First-principles data

Task: estimate the DFT (LDA) result for the Sn(Ge)^0 defect in a sheet of Ge2SnF8 (33 atoms/cell) (remark: doubtful).
Answer: E_vac − E_CBM 3.74 eV

Q: What does DFT-PBEsol give for Gd2Co2BC3 (space group P1)?
A: The avg. NN distance (B) is 1.490 Å.

Q: What does DFT-PBEsol give for the Sr(Gd)^0 defect in double perovskite Sr2GdRuO6 (40 atoms/cell) (remark: not the ground state)?
A: The average outward displacement of the defect's nearest neighbors is 0.107 Å and the displacement d_max of the most displaced host atom is 0.158 Å.

Task: estimate the sX-LDA result for the (110) surface of Li4UO5 (space group I4/m) (9.5 Å film).
Answer: valence band maximum below the vacuum level 6.75 eV

Task: estimate the DFT (r2SCAN) result for the (010) face of Zr5In intermetallic (space group Cmmm) (20.4-Å-thick slab).
Answer: average nearest-neighbour interatomic distance 3.121 Å, extent of the slab's atomic coordinates along the surface normal 18.12 Å and min. internuclear distance 3.073 Å

Q: What does HSE03+SOC give for the Zn(Ca) defect in Ca3AlO (calcium aluminum oxide) (space group Pm-3m) (1/24 substitution)?
A: The density of electronic states g(E) within roughly 0.4 eV on either side of the Fermi level is 0.425 states/eV per atom.

Task: estimate the DFT (r2SCAN) result for MnSn2SbO8 (space group Cmmm).
Answer: length of lattice vector a 6.515 Å, lattice constant b 6.626 Å and lattice parameter c 6.380 Å

Task: estimate the hybrid DFT (HSE06) result for the (100) face of Cu5In intermetallic (space group Cmmm) (5.7-Å-thick slab).
Answer: computed bandgap 0.00 eV

Task: estimate the PET-OMat-S (machine-learned potential) result for the (110) face of Co2AlSi (cobalt aluminum silicide) (space group P4/mmm) (7.6-Å-thick slab).
Answer: surface formation energy 1.71 J/m2

Task: estimate the rVV10 result for the V(S)^0 defect (site 2 of 2) in AuSbS2 (space group P-1) (32-atom simulation cell, with respect to the elemental phases).
Answer: formation enthalpy 1.48 eV

Task: estimate the HSE03 result for a neutral Zn-on-Sc antisite (8-fold site) in Sc4Zn3Al (space group R-3m) (32-atom cell).
Answer: density of electronic states g(E) within roughly 0.4 eV on either side of the Fermi level 0.559 states/eV per atom

Q: What does vdW-DF2 give for the (100) surface of Pd2CuAl (space group I4/mmm) (12.0 Å film) (remark: doubtful)?
A: The density of electronic states g(E) within roughly 0.2 eV on either side of the Fermi level is 0.312 states/eV per atom.

Q: What does HSE06+D3(BJ) give for Zn substituting for B (site 2 of 2) in BS2 (space group P21/c) (1 in 8)?
A: The computed widest DOS gap near the Fermi level E_F is 2.235 eV, the computed electronic gap between occupied and empty levels is 0.726 eV, the total magnetic moment per cell is 1 Bohr magnetons and the maximum local spin moment is 0.325 Bohr magnetons.

Task: estimate the DFT-PBEsol result for the (11-20) face of BaLaTe2 (barium lanthanum telluride) (space group R-3m) (11.6-Å-thick slab).
Answer: surface formation energy 0.66 J/m2

Q: What does HSEsol give for a (010) film of ScAsTe (about 8 Å thick (on the ordered crystal's own axes), with Sb for the outermost As)?
A: The computed bandgap is 0.00 eV.

Q: What does hybrid DFT (HSE06) give for a neutral Li interstitial in CsMnO6At (space group P312) (27-atom cell)?
A: The computed electronic gap between occupied and empty levels is 0.000 eV, the total magnetic moment per cell is 8 Bohr magnetons and the maximum local spin moment is 2.877 Bohr magnetons.